monoclinic Rb₂PuO₂Cl₄ (space group C2/m, no. 12) by r²SCAN+rVV10 and HSE06 => strongest infrared line wavenumber 947 cm-1, band strength A of the most intense IR absorption 532 km/mol, summed IR intensity ΣI_IR 1270 km/mol, frequency of the highest polar LO mode 971 cm-1
tetragonal Sr₄Bi₂O (space group I4mm, no. 107) by r²SCAN+rVV10 and r²SCAN => strongest infrared line wavenumber 287 cm-1, band strength A of the most intense IR absorption 1549 km/mol, summed IR intensity ΣI_IR 2883 km/mol, frequency of the highest polar LO mode 325 cm-1
orthorhombic SrZrO₃ (space group Imma, no. 74) by r²SCAN => strongest infrared line wavenumber 222 cm-1, band strength A of the most intense IR absorption 1150 km/mol, summed IR intensity ΣI_IR 6431 km/mol, frequency of the highest polar LO mode 725 cm-1
trigonal WMoS₄ (space group P3̄m1, no. 164) by r²SCAN+rVV10 and r²SCAN => strongest infrared line wavenumber 384 cm-1, band strength A of the most intense IR absorption 38.8 km/mol, summed IR intensity ΣI_IR 54.0 km/mol, frequency of the highest polar LO mode 472 cm-1
monoclinic Tm₂OS₂ (space group P2₁/c, no. 14) by r²SCAN => strongest infrared line wavenumber 411 cm-1, band strength A of the most intense IR absorption 365 km/mol, summed IR intensity ΣI_IR 3129 km/mol, frequency of the highest polar LO mode 513 cm-1
tetragonal AgPb₄O₄Cl (space group P4/n, no. 85) by r²SCAN+rVV10 and r²SCAN => strongest infrared line wavenumber 379 cm-1, band strength A of the most intense IR absorption 2390 km/mol, summed IR intensity ΣI_IR 6621 km/mol, frequency of the highest polar LO mode 520 cm-1
monoclinic Sr₂ZnSbN (space group P2₁/m, no. 11) by r²SCAN+rVV10 and r²SCAN => strongest infrared line wavenumber 597 cm-1, band strength A of the most intense IR absorption 1403 km/mol, summed IR intensity ΣI_IR 3384 km/mol, frequency of the highest polar LO mode 657 cm-1
tetragonal Nb₂Co₂GaSb (space group I4̄2d, no. 122) by r²SCAN => strongest infrared line wavenumber 262 cm-1, band strength A of the most intense IR absorption 1893 km/mol, summed IR intensity ΣI_IR 4775 km/mol, frequency of the highest polar LO mode 329 cm-1
Na5Pr4Si4O16F (space group I-4) by r²SCAN => strongest infrared line wavenumber 927 cm-1, band strength A of the most intense IR absorption 4192 km/mol, summed IR intensity ΣI_IR 18064 km/mol, frequency of the highest polar LO mode 1028 cm-1
triclinic AgPd(BF₄)F₂ (space group P1, no. 1) by r²SCAN => strongest infrared line wavenumber 1046 cm-1, band strength A of the most intense IR absorption 935 km/mol, summed IR intensity ΣI_IR 3130 km/mol, frequency of the highest polar LO mode 1174 cm-1
monoclinic Cd₂Zn₂TeSe₃ (space group C2, no. 5) by r²SCAN+rVV10 and r²SCAN => strongest infrared line wavenumber 181 cm-1, band strength A of the most intense IR absorption 257 km/mol, summed IR intensity ΣI_IR 1296 km/mol, frequency of the highest polar LO mode 233 cm-1
orthorhombic Ba₄FeTi₂O₁₀ (space group Cmce, no. 64) by r²SCAN+U and HSE06 => strongest infrared line wavenumber 277 cm-1, band strength A of the most intense IR absorption 3007 km/mol, summed IR intensity ΣI_IR 17742 km/mol, frequency of the highest polar LO mode 803 cm-1